Computed values

Calculations on the reaction MoH(C5H5)2* + H2 → MoH2(C5H5)2* + H* (with that H on an atom that held the fragment) on amorphous SiO2 with 4.1 OH per nm², carrying the product of O-H* + MoCp2H2 → O-MoH(C5H5)2* + H2 (1.45 nm² cell) with rev-vdW-DF2//r2SCAN+rVV10 (remark: not checked against measurements; a product has no bond to the surface, and might desorb; one patch of a glass that a learned potential made; other bonds change too; the precursor's own reaction is doubtful; the slab has a lower form) yield an adsorbed-product state energy with respect to the isolated reactants of -0.24 eV.
Calculations on CuAl (C2/m) (0.2 at.% excess Al, cell with β = 125°) with r2SCAN + transition-state theory with r2SCAN vibrations (remark: this method missed its lab check on diffusion in compounds; leaves out a mechanism that could be faster; a lower path may exist) yield an activation energy for net-transport (non-tracer) diffusion of whole formula units along the b axis at 300 °C of 1.62 eV, a log10 of the mass-transport (not tracer) diffusion coefficient of whole formula units in cm²/s at 100 °C along the b axis of -24.4, a log10 of the mass-transport (not tracer) diffusion coefficient of whole formula units in cm²/s at 300 °C along the b axis of -16.8, a log10 of the mass-transport (not tracer) diffusion coefficient of whole formula units in cm²/s at 400 °C along the b axis of -14.6, a D_0 for net transport of whole formula units (not tracer), ∥ b of 0.003 cm²/s and a ΔV* of the net-transport diffusivity of whole formula units (not tracer), along b of 0.51 atomic volumes.
With DFT (r2SCAN), we obtain for hydrogen interstitial in a-Ga2O3 (charge +1, as a hydroxyl whose O is bonded to Ga at 1.96 Å, Ga at 2.05 Å, Ga at 2.14 Å, with the next O 1.7 Å from H) (remark: a learned potential made the glass; this method's wavenumbers just missed their lab check) a harmonic O–H stretch wavenumber of 3175 cm^-1, a d(O–H) of 0.992 Å and a Bader net charge on hydrogen of 0.62 e.
Calculations on an O atom (bonded to 1 In and 2 Zn; 3.60 Å from the defect) at an O vacancy (charge 0; the missing O was bonded to 1 In, 1 Ga and 1 Zn; nearest metals In at 1.7 Å, Ga at 1.7 Å, Zn at 2.4 Å, Ga at 3.0 Å and Zn at 3.7 Å) in underdense amorphous InGaZnO4 of density 4.75 g/cm³ with DFT (r2SCAN) (remark: such values missed their lab check; a learned potential made the glass) yield an electric quadrupole coupling constant C_Q of the O-17 nucleus of 5.46 MHz and an asymmetry parameter η of the electric field gradient tensor of 0.49.